r2SCAN+U predicts that TiVCl2F4 (P1, No. 1) has a bulk elastic modulus of 38 GPa.

an optimally tuned hybrid with spin-orbit coupling gives α-RbAlF4 (P4/mbm, No. 127) a calculated VBM–CBM gap of 13.0 eV.

r²SCAN predicts that Sc3Fe8Al (P3m1, No. 156) has a D_calc of 5.94 g/cm3, a formation energy ΔE_cp relative to the most competing phases of 43 meV atom⁻¹, a cohesive energy (E_coh) of 4.56 eV/atom and a DOS at E_F of 0.60 per eV per atom.

r²SCAN gives Mg2P2O7·2H2O (Imm2, No. 44) an average volume per atom of 10 Å^3/atom.

GGA-PBE predicts that Rb2SnI6 (Fm-3m) has an enthalpy of formation of -0.9 eV/atom.

G₀W₀@r2SCAN gives Lu2NbO5(OH) (P2/c, No. 13) (start: r²SCAN) a lowest direct QP gap from one-shot GW starting from r2SCAN of 5.97 eV and an E_g,dir − E_g (G0W0 on r2SCAN) of 0.06 eV.

PET-MAD, anharmonic (SCPH), static frequency at 300 K, on a structure that the potential relaxed and DFT didn't predicts that CaSn (Cmcm, No. 63) (temperature: 300) has a static-limit frequency of the softest q = 0 optical phonon at 300 K from SCPH with a machine-learned force field of 50 1/cm.

r²SCAN gives Sr2LaRuO6 (P21) a D_calc of 5.83 g/cm3, a formation energy ΔE_cp relative to the most competing phases of 18 meV atom⁻¹ and a cohesive energy (E_coh) of 5.73 eV/atom.

r2SCAN+rVV10 predicts that Pb2FeWO6 (R-3, No. 148) has a D_calc of 9.92 g/cm3, a formation energy ΔE_cp relative to the most competing phases of 35 meV atom⁻¹, a cohesive energy (E_coh) of 5.45 eV/atom and a DOS at E_F of 0.22 per eV per atom.

HSE predicts that Na4BeO3 (Imm2, No. 44) has an average volume per atom of 12 Å^3/atom.

r2SCAN+rVV10 predicts that Ba4Ca5P6 (P31m, No. 157) has a D_calc of 3.28 g/cm3, a formation energy ΔE_cp relative to the most competing phases of 24 meV atom⁻¹ and a cohesive energy (E_coh) of 4.07 eV/atom.

r²SCAN predicts that CdZnSiTe4 (I-4, No. 82) has an enthalpy of formation of -0.3 eV/atom.

r²SCAN gives LiClO4 (Cmcm, No. 63) a static dielectric constant κ of 9.

DD-r2SCANH with spin-orbit coupling gives K3TeF (Pm-3m, No. 221) an excess of the smallest direct bandgap over the fundamental bandgap at the DD-r2SCANH level of 0.00 eV.

PBE0 gives Ruddlesden-Popper SrLa2Al2O7 (I4/mmm) a calculated VBM–CBM gap of 5.2 eV.

r²SCAN gives RbCrSe (P4/nmm) an average volume per atom of 27 Å^3/atom.

r²SCAN gives KNaCrN2 (P-1, No. 2) an average volume per atom of 15 Å^3/atom.

r2SCAN+U gives Tl2CoI4 (P21, No. 4) an average volume per atom of 41 Å^3/atom.

r2SCAN+rVV10 predicts that K2ThCl6 (P21/c) has an enthalpy of formation of -2.5 eV/atom.

r²SCAN gives Li2AuGe (F-43m) a total magnetic moment per atom of 0.0 μB/atom.

r²SCAN predicts that CsAlGeSi4 (P42/mmc, No. 131) has an enthalpy of formation of 0.0 eV/atom.

r2SCAN+U predicts that Mn2O3 (Pmmn, No. 59) has a D_calc of 4.79 g/cm3 and a formation energy ΔE_cp relative to the most competing phases of 70 meV atom⁻¹. As measured, Mn2O3 (phase not stated) has a density of 4810 kg/m³.

vdW-DF-cx predicts that 1T-NbSe2 (P-3m1) has a D_calc of 6.60 g/cm3, a formation energy ΔE_cp relative to the most competing phases of 30 meV atom⁻¹ and a DOS at E_F of 0.56 per eV per atom. As measured, NbSe2 (P63/mmc) has a density of 6480 kg/m³.

PBEsol+DMFT at 600 K gives MnPO4·H2O (C2/c) a magnetic-ion PDOS normalized to the total DOS at the poorer DMFT gap edge (0 when the gap is absent or determined by a wide band) of 71 % and a site-averaged persistent magnetic moment μ_Mn in DMFT of 3.9 μ_B.

r²SCAN gives ZnPt3O6 (Cmmm, No. 65) a D_calc of 11.06 g/cm3, a formation energy ΔE_cp relative to the most competing phases of -37 meV atom⁻¹ and a cohesive energy (E_coh) of 4.41 eV/atom.

GGA-PBE predicts that LuNbNS (P63mc, No. 186) has a D_calc of 8.88 g/cm3, a formation energy ΔE_cp relative to the most competing phases of 221 meV atom⁻¹, a cohesive energy (E_coh) of 6.21 eV/atom and a DOS at E_F of 0.45 per eV per atom.

r2SCAN+rVV10 predicts that K2LiCuTe2 (P-4m2, No. 115) has a calculated VBM–CBM gap of 1.6 eV.

r²SCAN predicts that hexagonal BiPO4 (P3121, No. 152) has an enthalpy of formation of -2.1 eV/atom. Experiment gives BiPO4 (monoclinic, P21/c) a formation enthalpy of -1173 kJ/mol.

r²SCAN predicts that LuYCo6B4 (P6/mmm, No. 191) has a bulk elastic modulus of 216 GPa.

r²SCAN predicts that TlCuOF (Ima2) has an enthalpy of formation of -1.1 eV/atom.

r²SCAN predicts that NaUO3Br (Cmcm) (no spin) has an average volume per atom of 19 Å^3/atom.

r²SCAN predicts that ZnBe2N2 (I-4m2, No. 119) has a D_calc of 4.04 g/cm3, a formation energy ΔE_cp relative to the most competing phases of 26 meV atom⁻¹ and a cohesive energy (E_coh) of 4.53 eV/atom.